We ran PBEsol on O4SeTeY4 in C2/m and found that its electron effective mass is 2.49 m_e.

When Sn in I4/mmm is calculated with PBEsol, the lowest optical phonon at the zone centre (negative if imaginary) is 35.40 cm⁻¹.

When KCsClI in P4/mmm (at 2 GPa) is calculated with GLLB-SC (remark: doubtful), the hole mass (harmonic mean over directions) is 0.937 m_e.

When InLaN3Sc in Imm2 is calculated with PET-OMAD-S (machine-learned potential) (remark: doubtful: it relaxed to a cell whose proportions differ from the given one's by over 8%; without LO-TO splitting), the highest zone-center phonon is 511 cm-1.

We ran LDA on As3Ga5InP3 in P3m1 (1.5 GPa) and found that its electron effective mass is 0.03 m_e.

We ran PBE on Li3CuB4C4 in P2/m (-1.5% uniaxial strain along [001]) (remark: doubtful: the gap is so narrow that the bands may be crossed or inverted) and found that its calculated smallest direct gap is 0.321 eV.

We ran r²SCAN+rVV10 on Br2Cr2IP in Pmm2 (ferromagnetic order) and found that its density of states within about 0.2 eV of the Fermi level is 0.262 states/eV per atom, its spin polarisation near the Fermi level is 100 % and its largest spin moment on one atom is 3.433 μB.

When Ge2Si3Sn in P3m1 (-0.5% (0001) biaxial strain) is calculated with PET-MAD-S 1.6 (machine-learned potential), the volume is 23.1 Å³/atom.